Computed values

compound & case & functional & remark & result \\
\hline
amorphous Ga-Zn oxide (Ga:Zn = 5:1) & O atom (bonded to 2 Ga and 1 Zn; 3.74 Å from the defect) at interstitial H (charge -1; as a hydroxyl; nearest metals Ga at 2.3 Å, Ga at 2.4 Å, Ga at 2.4 Å, Ga at 2.9 Å and Ga at 3.0 Å) & DFT-r2SCAN & such values missed their lab check; a learned potential made the glass; metals trap two of the electrons, and in HSE06 such forms are almost never as stable as charge +1 & ¹⁷O quadrupole coupling constant (C_Q) 5.01 MHz; asymmetry parameter η of the electric field gradient tensor 0.34 \\
amorphous In-Ga-Zn-O (In:Ga:Zn = 1:3:2) & O atom (bonded to 1 Ga and 2 Zn; 3.71 Å from the defect) at interstitial H (charge +1; as a hydroxyl; nearest metals Ga at 2.5 Å, In at 2.6 Å, Zn at 2.7 Å, Ga at 2.9 Å and Ga at 3.3 Å) & LAK on r2SCAN geometries & such values missed their lab check; a learned potential made the glass & ¹⁷O quadrupole coupling constant (C_Q) 4.71 MHz \\
amorphous phase of InGaZnO$_4$ (270 K/ps quench) & O atom (bonded to 1 In, 1 Ga and 2 Zn; 3.71 Å from the defect) at an O vacancy holding one H (charge -1; as H on metal; the missing O was bonded to 2 In and 1 Ga; nearest metals In at 1.8 Å, Ga at 2.1 Å, In at 2.4 Å, In at 3.5 Å and Ga at 3.5 Å) & LAK on r2SCAN geometries & such values missed their lab check; a learned potential made the glass; it may ionize in a larger cell; metals trap two of the electrons, and in HSE06 such forms are almost never as stable as charge +1; the sign means little, as η is near 1 & ¹⁷O quadrupole coupling constant (C_Q) -2.35 MHz \\
amorphous In-Ga-Zn-O (In:Ga:Zn = 1:2:1) & O atom (bonded to 3 Ga; 2.80 Å from the defect) at interstitial H (charge -1; as a hydroxyl; nearest metals Ga at 2.5 Å, Ga at 2.6 Å, Ga at 2.6 Å, In at 2.7 Å and Ga at 3.4 Å) & LAK on r2SCAN geometries & such values missed their lab check; a learned potential made the glass; metals trap two of the electrons, and in HSE06 such forms are almost never as stable as charge +1; includes a lasting rearrangement of the glass & ¹⁷O quadrupole coupling constant (C_Q) 3.97 MHz \\
amorphous In-Ga-Zn-O (In:Ga:Zn = 3:1:1) & O atom (bonded to 3 In and 1 Zn; 3.59 Å from the defect) at an O vacancy (charge +2; the missing O was bonded to 2 In and 2 Zn; nearest metals In at 2.0 Å, Zn at 2.3 Å, Zn at 2.3 Å, In at 3.0 Å and Zn at 3.4 Å) & HSE06 on r2SCAN geometries & such values missed their lab check; a learned potential made the glass; includes a lasting rearrangement of the glass & ¹⁷O quadrupole coupling constant (C_Q) 2.46 MHz \\
amorphous In-Ga-Zn-O (In:Ga:Zn = 2:1:1) & O atom (bonded to 2 In and 2 Ga; to 2 In and 1 Ga without the defect; 3.00 Å from the defect) at an O vacancy holding one H (charge -1; as H on metal; the missing O was bonded to 2 Ga and 1 Zn; nearest metals Ga at 1.7 Å, Ga at 1.9 Å, Zn at 2.4 Å, Ga at 2.6 Å and Ga at 3.7 Å) & DFT-r2SCAN & such values missed their lab check; a learned potential made the glass; the structure isn't a minimum in HSE06; metals trap two of the electrons, and in HSE06 such forms are almost never as stable as charge +1 & ¹⁷O quadrupole coupling constant (C_Q) 4.71 MHz; asymmetry parameter η of the electric field gradient tensor 0.20 \\
amorphous In-Ga-Zn-O (In:Ga:Zn = 1:3:6) & O atom (bonded to 2 Ga and 1 Zn at 1.81 to 1.99 Å), melt-quench model no. 4, without defects & DFT-r2SCAN & such values missed their lab check; a learned potential made the glass & ¹⁷O quadrupole coupling constant (C_Q) 5.15 MHz; asymmetry parameter η of the electric field gradient tensor 0.58 \\
indium zinc oxide (amorphous, 1 In per 1 Zn) & O atom (bonded to 4 Zn; 2.60 Å from the defect) at an O vacancy holding two H (charge 0; as two H on metals; the missing O was bonded to 3 In and 1 Zn; nearest metals Zn at 1.9 Å, In at 2.1 Å, In at 2.2 Å, In at 2.7 Å and Zn at 3.2 Å) & HSE06 on r2SCAN geometries & such values missed their lab check; a learned potential made the glass & ¹⁷O quadrupole coupling constant (C_Q) 2.22 MHz \\
amorphous In-Ga-Zn oxide (In:Ga:Zn = 4:2:3) & O atom (bonded to 2 In and 1 Zn; to 2 In and 2 Zn without the defect; 3.93 Å from the defect) at interstitial H (charge -1; as a hydroxyl; nearest metals Zn at 2.3 Å, Zn at 2.3 Å, Zn at 2.5 Å, In at 2.7 Å and In at 3.1 Å) & HSE06 on r2SCAN geometries & such values missed their lab check; a learned potential made the glass; it may ionize in a larger cell; metals trap two of the electrons, and in HSE06 such forms are almost never as stable as charge +1 & ¹⁷O quadrupole coupling constant (C_Q) 5.23 MHz \\
indium gallium oxide (amorphous, 1 In per 2 Ga) & O atom (bonded to 2 In and 1 Ga; 3.79 Å from the defect) at interstitial H (charge +1; as a hydroxyl; nearest metals Ga at 2.3 Å, In at 2.5 Å, In at 2.5 Å, Ga at 2.7 Å and Ga at 2.9 Å) & HSE06 on r2SCAN geometries & such values missed their lab check; a learned potential made the glass & ¹⁷O quadrupole coupling constant (C_Q) 6.29 MHz \\
amorphous In-Ga-Zn-O (In:Ga:Zn = 5:1:3) & O atom (bonded to 3 In; 3.98 Å from the defect) at an O vacancy (charge +2; the missing O was bonded to 3 In and 1 Zn; nearest metals Zn at 2.1 Å, In at 2.5 Å, In at 2.8 Å, In at 2.9 Å and Zn at 3.2 Å) & HSE06 on r2SCAN geometries & such values missed their lab check; a learned potential made the glass; includes a lasting rearrangement of the glass & ¹⁷O quadrupole coupling constant (C_Q) 5.17 MHz \\
amorphous In-Ga-Zn-O (In:Ga:Zn = 3:1:2) & O atom (bonded to 3 In and 1 Zn; 3.99 Å from the defect) at an O vacancy (charge 0; the missing O was bonded to 1 In, 1 Ga and 2 Zn; nearest metals Ga at 1.7 Å, In at 1.9 Å, Zn at 2.4 Å, Zn at 2.9 Å and Zn at 2.9 Å) & LAK on r2SCAN geometries & such values missed their lab check; a learned potential made the glass; includes a lasting rearrangement of the glass & ¹⁷O quadrupole coupling constant (C_Q) -1.30 MHz \\
amorphous In-Ga-Zn-O (In:Ga:Zn = 2:2:1) & O atom (bonded to 1 In and 2 Ga; 3.23 Å from the defect) at interstitial H (charge -1; as a hydroxyl; nearest metals Ga at 2.7 Å, Zn at 2.7 Å, In at 2.9 Å, In at 2.9 Å and In at 3.1 Å) & HSE06 on r2SCAN geometries & such values missed their lab check; a learned potential made the glass; metals trap two of the electrons, and in HSE06 such forms are almost never as stable as charge +1 & ¹⁷O quadrupole coupling constant (C_Q) 5.57 MHz \\
amorphous In-Ga-Zn-O (In:Ga:Zn = 1:1:4) & O atom (bonded to 2 In and 2 Zn at 1.97 to 2.34 Å), melt-quench model no. 4, without defects & r2SCAN with semicore states & such values missed their lab check; a learned potential made the glass; the sign means little, as η is near 1 & ¹⁷O quadrupole coupling constant (C_Q) -2.48 MHz \\
amorphous In-Ga oxide (In:Ga = 1:1) & O atom (bonded to 1 In and 2 Ga; 2.78 Å from the defect) at interstitial H (charge -1; as H on metal; nearest metals Ga at 1.6 Å, In at 1.9 Å, Ga at 2.7 Å, In at 2.9 Å and Ga at 3.0 Å) & DFT-r2SCAN & such values missed their lab check; a learned potential made the glass; usually not the lowest form at this charge & ¹⁷O quadrupole coupling constant (C_Q) 4.96 MHz; asymmetry parameter η of the electric field gradient tensor 0.56 \\
amorphous In-Ga-Zn-O (In:Ga:Zn = 10:1:1) & O atom (bonded to 3 In at 2.04 to 2.17 Å), melt-quench model no. 4, without defects & LAK on r2SCAN geometries & such values missed their lab check; a learned potential made the glass & ¹⁷O quadrupole coupling constant (C_Q) 4.78 MHz \\
amorphous In-Ga-Zn-O (In:Ga:Zn = 1:1:2) & O atom (bonded to 1 In, 1 Ga and 2 Zn; 2.76 Å from the defect) at interstitial H (charge +1; as a hydroxyl; nearest metals Ga at 2.3 Å, Zn at 2.4 Å, Zn at 2.5 Å, Zn at 2.6 Å and In at 3.1 Å) & LAK on r2SCAN geometries & such values missed their lab check; a learned potential made the glass & ¹⁷O quadrupole coupling constant (C_Q) 2.26 MHz \\
non-crystalline In$_2$O$_3$ & O atom (of a hydroxyl; neighbours In at 2.18 Å (which has 5 O), In at 2.20 Å (6 O), In at 2.25 Å (5 O); H at 0.972 Å; 0.97 Å from the defect) at interstitial H (charge +1; as a hydroxyl; nearest metals In at 2.6 Å, In at 2.6 Å, In at 2.7 Å, In at 3.1 Å and In at 3.3 Å) & DFT-r2SCAN & such values missed their lab check; a learned potential made the glass & ¹⁷O quadrupole coupling constant (C_Q) -6.41 MHz; asymmetry parameter η of the electric field gradient tensor 0.50 \\
gallium zinc oxide (amorphous, 1 Ga per 2 Zn) & O atom (bonded to 1 Ga and 2 Zn; 3.23 Å from the defect) at an O vacancy (charge 0; the missing O was bonded to 4 Zn; nearest metals Zn at 1.5 Å, Zn at 1.5 Å, Zn at 1.8 Å, Ga at 2.9 Å and Zn at 3.0 Å) & DFT-r2SCAN & such values missed their lab check; a learned potential made the glass & ¹⁷O quadrupole coupling constant (C_Q) 6.04 MHz; asymmetry parameter η of the electric field gradient tensor 0.71 \\
amorphous In-Ga-Zn-O (In:Ga:Zn = 5:1:6) & O atom (bonded to 1 In and 3 Zn; 2.72 Å from the defect) at an O vacancy holding one H (charge +1; as H on metal; the missing O was bonded to 1 In and 3 Zn; nearest metals Zn at 1.8 Å, In at 2.1 Å, Zn at 2.4 Å, Zn at 2.4 Å and In at 3.6 Å) & LAK on r2SCAN geometries & such values missed their lab check; a learned potential made the glass; the sign means little, as η is near 1 & ¹⁷O quadrupole coupling constant (C_Q) -3.73 MHz \\